Calculated properties

At the HSE level, the (100) face of RbK2PtO4 (I-4m2, No. 119) (6.3 Å thick film) shows a calculated energy band gap of 0.00 eV.

At the GW (G0W0@r2SCAN) level, the (110) sodium borohydride surface (P4<sub>2</sub>/nmc) (9.0 Å film) (remark: doubtful) shows a calculated energy band gap of 9.68 eV.

At the HSE06+D3 level, a two-dimensional (2D) nanosheet of Sb<sub>6</sub>SeTe<sub>8</sub> (C2/m) (2 layers) shows a calculated energy band gap of 0.74 eV.

At the optPBE-vdW level, the (110) TaRhCoZn surface (F-43m) (4.2 Å film) shows a calculated energy band gap of 0.00 eV.

At the HSE level, Ti<sub>4</sub>FeNi (Cmmm) shows a calculated energy band gap of 0.00 eV.

According to GGA-PBEsol, Sc<sub>2</sub>IrO<sub>6</sub> (P4<sub>2</sub>/mnm) has a calculated energy band gap of 0.00 eV.

According to HSE, Al<sub>4</sub>Sb<sub>3</sub>P (Imma) has a calculated energy band gap of 1.31 eV.

At the HSE level, ScAl<sub>5</sub>N<sub>6</sub> (P31m) shows a calculated energy band gap of 5.25 eV.

At the HSE12s level, Ca<sub>2</sub>LaZn<sub>3</sub> (P4/mmm) shows a calculated energy band gap of 0.00 eV.

According to HISS, a sheet of Cr2Te2BrI (Pmm2) (2 layers) has a calculated energy band gap of 0.00 eV.

According to HSE, the (001) HfTiGe surface (I4/mmm) (14.7 Å film) has a calculated energy band gap of 0.00 eV.

At the GGA-PBEsol level, InGa<sub>4</sub>N<sub>2</sub>As<sub>3</sub> (R3m) shows a calculated energy band gap of 0.00 eV.